First-principles data

Ru diffusion along the coincidence interface of Cu(111) with Ti(0001), matched at 4:3 surface cells, rotated by 30°, Ti strained by -0.6% and -0.6% by RPBE (remark: the same calculation in r2SCAN missed its lab check; an idealized interface; metastable, as the host can rebuild around the defect) => activation energy Q for diffusion parallel to [1̄01], incl. any defect formation 1.42 eV, activation energy Q for diffusion parallel to [12̄1], incl. any defect formation 1.42 eV
lattice diffusion of H in Ir by rev-vdW-DF2 (remark: the same calculation in r2SCAN missed its lab check) => activation energy of diffusion, Ea, with any defect formation energy included 0.31 eV
Zn diffusion along the coincidence interface of Ir(111) with Ti-terminated TiN(111), matched at 16:13 surface cells, rotated by 13.9°, TiN strained by 0.8% and 0.8% by r2SCAN (remark: this method missed its lab check; an idealized interface; metastable, as the host can rebuild around the defect) => activation energy Q for diffusion parallel to [1̄01], incl. any defect formation 3.81 eV, activation energy Q for diffusion parallel to [12̄1], incl. any defect formation 3.81 eV, change in diffusion activation energy from bulk to boundary (direction of lowest activation energy) -0.30 eV, minimum Qgb plus segregation energy, relative to lattice diffusion -0.50 eV
H diffusion along the Σ7 (0001) twist grain boundary in hcp Ru by PBEsol (remark: the same calculation in r2SCAN missed its lab check) => activation energy Q for diffusion parallel to [31̄2̄0], incl. any defect formation 0.69 eV, activation energy Q for diffusion parallel to [1̄54̄0], incl. any defect formation 0.69 eV, change in diffusion activation energy from bulk to boundary (direction of lowest activation energy) 0.10 eV, minimum Qgb plus segregation energy, relative to lattice diffusion -0.12 eV
Mg diffusion along the bcc Mo Σ5[001](210) STGB by RPBE (remark: the same calculation in r2SCAN missed its lab check; may depend on the cell's width) => activation energy Q for diffusion parallel to [001], incl. any defect formation 2.64 eV, activation energy Q for diffusion parallel to [12̄0], incl. any defect formation 3.05 eV, change in diffusion activation energy from bulk to boundary (direction of lowest activation energy) -1.22 eV, minimum Qgb plus segregation energy, relative to lattice diffusion -1.81 eV
P diffusion along the coincidence-site-lattice interface between Cu(111) and N-terminated WC-structured TaN(0001), near-coincidence 4:3 cell, rotated through 30°, TaN layer under -0.6% and -0.6% in-plane strain by PBEsol (remark: the same calculation in r2SCAN missed its lab check; an idealized interface) => activation energy Q for diffusion parallel to [1̄01], incl. any defect formation 1.74 eV, activation energy Q for diffusion parallel to [12̄1], incl. any defect formation 1.74 eV, change in diffusion activation energy from bulk to boundary (direction of lowest activation energy) 0.10 eV, minimum Qgb plus segregation energy, relative to lattice diffusion -0.39 eV
B grain-boundary diffusion in fcc Cu along the Σ5 (210)[001] symmetric tilt boundary by r2SCAN (remark: this method missed its lab check) => activation energy Q for diffusion parallel to [001], incl. any defect formation 1.02 eV
Cl diffusion along the coincidence interface of Cu(111) with Si-terminated 3C-SiC(111), matched at 13:9 surface cells, rotated by 13.9°, SiC strained by -1.4% and -1.4% by r2SCAN (remark: this method missed its lab check; an idealized interface) => activation energy Q for diffusion parallel to [1̄01], incl. any defect formation 2.62 eV, activation energy Q for diffusion parallel to [12̄1], incl. any defect formation 2.62 eV, change in diffusion activation energy from bulk to boundary (direction of lowest activation energy) 1.18 eV, minimum Qgb plus segregation energy, relative to lattice diffusion -0.37 eV